| Compound | Case | Functional | Remark | Result |
|---|---|---|---|---|
| Cu substituting for Ti at the Σ13 (510)[001] symmetric tilt grain boundary in rock-salt TiN | one solute atom per 0.91 nm² | r²SCAN | not checked against measurements | Δ(2γ_int) per solute atom in the Rice-Wang model, solute in the as-cleaved position (negative = embrittling) 0.33 eV; change in ideal work of separation per area, solute remaining where cleavage leaves it 0.06 J m-2; solute segregation energy to the free surface of TiN, substitutional bulk reference, no migration to another surface site after cleavage (negative favours segregation) -0.45 eV |
| Ta at the coincidence interface of Cu(111) with C-terminated 3C-SiC(-1-1-1) | one solute atom per 0.72 nm², matched at 13:9 surface cells, rotated by 13.9°, SiC strained by -1.4% and -1.4% | RPBE | the same calculation in r2SCAN missed its lab check; an idealized interface, with no sites tried inside the SiC; includes a transfer of charge that parted faces wouldn't have | Rice-Wang strengthening energy per solute atom (positive = strengthening, negative = embrittling), solute remaining on the SiC surface -0.67 eV |
| B substituting for Si at the coincidence interface of tetragonal MoSi2(110) with β-Si3N4(0001) | one solute atom per 0.53 nm², matched at 3:1 surface cells, rotated by 29.9°, Si3N4 strained by 3.1% and 2.8% | RPBE | the same calculation in r2SCAN missed its lab check; an idealized interface, with no sites tried inside the Si3N4; the fracture surfaces are metastable; holds only for this coverage, as the guest rebuilds the face; includes a transfer of charge that parted faces wouldn't have | Rice-Wang strengthening energy per solute atom (positive = strengthening, negative = embrittling), solute remaining on the Si$_{3}$N$_{4}$ surface -0.88 eV |
| phosphorus segregated at the Mo(110)∥Ti(0001) coincidence interface | one solute atom per 1.05 nm², matched at 15:14 surface cells, rotated by 0.4°, Ti strained by 1.4% and -0.6% | r²SCAN | this method missed its lab check; an idealized interface, with no sites tried inside the Ti; the partner has distorted; the host has moments that may be an artifact | ΔW$_{sep}$ per solute atom (Rice-Wang), solute on the Ti fracture surface, negative for embrittlement 0.54 eV; change in work of separation per area for cleavage that leaves the solute on titanium 0.08 J m-2 |
| Sb substituting for Si at the coincidence interface of Si-terminated CoSi2(111) with bcc Ta(110) | one solute atom per 1.22 nm², matched at 5:8 surface cells, rotated by 24.7°, Ta strained by 0.5% and -1.5% | RPBE | the same calculation in r2SCAN missed its lab check; an idealized interface, with no sites tried inside the Ta; the conductor would break within itself first | Rice-Wang strengthening energy per solute atom (positive = strengthening, negative = embrittling), solute remaining on the CoSi$_{2}$ surface -2.25 eV |
| Ta at the Rh/TiN coincidence phase boundary with (111) planes facing each other and Ti-terminated TiN | one solute atom per 1.00 nm², matched at 16:13 surface cells, rotated by 13.9°, TiN strained by -0.4% and -0.4% | PBEsol | the same calculation in r2SCAN missed its lab check; an idealized interface, with no sites tried inside the TiN; the conductor would break within itself first | Rice-Wang strengthening energy per solute atom (positive = strengthening, negative = embrittling), solute remaining on the TiN surface 4.36 eV |
| Ir at the Σ19 (116)[1-10] symmetric tilt grain boundary in bcc Mo | one solute atom per 0.61 nm² | RPBE | only its sign in r2SCAN was checked against measurements | ΔW$_{sep}$ per solute atom (Rice-Wang), solute at the most stable site of either fracture surface, negative for embrittlement 0.26 eV |
| Ge at the Mo(110)/β-Si$_{3}$N$_{4}$(0001) coincidence interface | one solute atom per 1.05 nm², matched at 15:2 surface cells, rotated by 19.5°, Si3N4 strained by 3.6% and 1.5% | PBEsol | the same calculation in r2SCAN missed its lab check; an idealized interface, with no sites tried inside the Si3N4; the fracture surfaces are metastable | ΔW$_{sep}$ per solute atom (Rice-Wang), solute on the Mo fracture surface, negative for embrittlement -0.96 eV |
| P substitution for Ni at the (111) TB in MnP-type NiSi | one solute atom per 1.14 nm² | RPBE | not checked against measurements; the cut leaves faces that lie above the crystal's plain ones | ΔW$_{sep}$ per solute atom (Rice-Wang), solute at the most stable site of either fracture surface, negative for embrittlement -2.24 eV |
| F at the Ir/TaN coincidence phase boundary, (111) plane of Ir against the N-terminated (0001) plane of WC-type TaN | one solute atom per 1.02 nm², matched at 16:13 surface cells, rotated by 13.9°, TaN strained by 2.7% and 2.7% | r²SCAN | this method missed its lab check; an idealized interface, with no sites tried inside the TaN; the fracture surfaces are metastable; the host has moments that may be an artifact | Rice-Wang strengthening energy per solute atom (positive = strengthening, negative = embrittling), solute remaining on the TaN surface -4.20 eV; ΔW$_{sep}$ (solute on the TaN fracture surface) -0.66 J m-2 |
| interfacial Ag at coincident Ru(0001)/TaN(0001) (WC type, Ta-terminated) | one solute atom per 1.01 nm², matched at 16:13 surface cells, rotated by 13.9°, TaN strained by 2.2% and 2.2% | PBEsol | the same calculation in r2SCAN missed its lab check; an idealized interface, with no sites tried inside the TaN; the conductor would break within itself first | Rice-Wang strengthening energy per solute atom (positive = strengthening, negative = embrittling), solute remaining on the TaN surface -1.64 eV |
| Zn at the coincidence boundary between Mo (110) and TiN (001) | one solute atom per 0.84 nm², matched at 12:10 surface cells, rotated by 26.2°, TiN strained by -1.9% and -4.1% | RPBE | the same calculation in r2SCAN missed its lab check; an idealized interface, with no sites tried inside the TiN; the fracture surfaces are metastable | ΔW$_{sep}$ per solute atom (Rice-Wang), solute on the Mo fracture surface, negative for embrittlement -1.64 eV |
| F at the coincidence interface of Cu(111) with two sheets of graphene | one solute atom per 0.66 nm², matched at 12:13 surface cells, rotated by 16.1°, graphene strained by -1.5% and -1.5% | r2SCAN+rVV10 | the same calculation in r2SCAN missed its lab check; an idealized interface, with no sites tried inside the graphene | change in ideal cleavage energy per impurity atom with the impurity staying on graphene (Rice–Wang, negative if weakening) 2.10 eV; ΔW$_{sep}$ per unit area, solute residing on the graphene fracture face 0.51 J m-2 |
| Sn substituting for Ni at the Σ3 (111)[1-10] symmetric tilt grain boundary in CsCl-type NiAl | one solute atom per 0.57 nm² | r²SCAN | not checked against measurements; the fracture surfaces are metastable | ΔW$_{sep}$ per solute atom (Rice-Wang), solute at the most stable site of either fracture surface, negative for embrittlement -3.08 eV; change in work of separation per unit area (solute at its most stable site on either fracture surface) -0.87 J m-2; solute segregation energy to the free surface of NiAl, substitutional bulk reference, most favourable site on either fracture surface (negative favours segregation) -4.45 eV |
| P substituting for Sc at the coincidence interface of Al3Sc(111) with Ru(0001) | one solute atom per 0.87 nm², matched at 3:13 surface cells, rotated by 16.1°, Ru strained by 2.7% and 2.7% | RPBE | the same calculation in r2SCAN missed its lab check; an idealized interface, with no sites tried inside the Ru; the conductor would break within itself first | Rice-Wang strengthening energy per solute atom (positive = strengthening, negative = embrittling), solute remaining on the Al$_{3}$Sc surface 0.79 eV |
| Ga-decorated Mo(110)–bcc Ta(110) coincidence interface | one solute atom per 0.63 nm², matched at 9:8 surface cells, rotated by 19.5°, Ta strained by 1.1% and 1.1% | PBEsol | the same calculation in r2SCAN missed its lab check; an idealized interface, with no sites tried inside the Ta; an atom of the conductor has entered the other material | ΔW$_{sep}$ per solute atom (Rice-Wang), solute on the Mo fracture surface, negative for embrittlement -1.42 eV |
| W at the Σ9 (114)[1-10] symmetric tilt grain boundary in fcc Ir | one solute atom per 1.25 nm² | PBEsol | only its sign in r2SCAN was checked against measurements; the parted cell's thin grains changed as it relaxed | ΔW$_{sep}$ per solute atom (Rice-Wang), solute at the most stable site of either fracture surface, negative for embrittlement 0.06 eV |
| Si substitution for Hf at the (100) twin boundary in m-HfO$_{2}$ | charge 0, one solute atom per 1.10 nm² | PBEsol | not checked against measurements | Δ(2γ_int) per solute atom in the Rice-Wang model, solute in the as-cleaved position (negative = embrittling) -0.31 eV |
| zirconium at the coincidence interface of iridium (111) with silicon-terminated 3C-SiC(111) | one solute atom per 0.77 nm², matched at 4:3 surface cells, rotated by 30°, SiC strained by 1.9% and 1.9% | RPBE | the same calculation in r2SCAN missed its lab check; an idealized interface, with no sites tried inside the SiC; the conductor would break within itself first | ΔW$_{sep}$ per solute atom (Rice-Wang), solute on the Ir fracture surface, negative for embrittlement 0.34 eV |
| sigma-5 (310)[001] symmetric tilt grain boundary in fcc Cu with Pt impurity | one solute atom per 0.81 nm² | PBEsol | only its sign in r2SCAN was checked against measurements | Δ(2γ_int) per solute atom in the Rice-Wang model, solute in the as-cleaved position (negative = embrittling) 0.54 eV |
| hcp Ru Σ7 (0001) twist grain boundary containing Sn | one solute atom per 1.33 nm² | r²SCAN | only its sign was checked against measurements | ΔW$_{sep}$ per solute atom (Rice-Wang), solute at the most stable site of either fracture surface, negative for embrittlement -1.81 eV; change in work of separation per unit area (solute at its most stable site on either fracture surface) -0.22 J m-2 |
| W_Mo substitutional defect at the (114) symmetric [1-10]-tilt grain boundary in C11b MoSi$_{2}$ | one solute atom per 0.81 nm² | r²SCAN | not checked against measurements; the host has moments that may be an artifact; the fracture surfaces are metastable | ΔW$_{sep}$ per solute atom (Rice-Wang), solute at the most stable site of either fracture surface, negative for embrittlement 0.03 eV; change in work of separation per unit area (solute at its most stable site on either fracture surface) 0.01 J m-2; solute segregation energy to the free surface of MoSi$_{2}$, substitutional bulk reference, most favourable site on either fracture surface (negative favours segregation) 0.05 eV |
| Al substitution for Si at the Si-terminated NiSi$_{2}$(111) ∥ Ti-terminated TiN(111) CSL interface | one solute atom per 0.88 nm², matched at 7:12 surface cells, rotated by 10.9°, TiN strained by -2.8% and -2.8% | r²SCAN | this method missed its lab check; an idealized interface, with no sites tried inside the TiN; the conductor would break within itself first | Rice-Wang strengthening energy per solute atom (positive = strengthening, negative = embrittling), solute remaining on the NiSi$_{2}$ surface 0.10 eV; ΔW$_{sep}$ (solute on the NiSi$_{2}$ fracture surface) 0.02 J m-2 |
| Mo occupying a Si site at the coincidence-site-lattice Σ5 (310)[001] symmetric tilt boundary in fluorite NiSi$_{2}$ | one solute atom per 0.92 nm² | r²SCAN | not checked against measurements; may depend strongly on the coverage; the fracture surfaces are metastable; the cut leaves faces that lie above the crystal's plain ones | ΔW$_{sep}$ per solute atom (Rice-Wang), solute at the most stable site of either fracture surface, negative for embrittlement 0.57 eV; change in work of separation per unit area (solute at its most stable site on either fracture surface) 0.10 J m-2; free-surface segregation energy from its most stable form, off the lattice sites beside an empty Si site, in bulk NiSi2 (negative if bound) (solute at its most stable site on either fracture surface) 0.05 eV |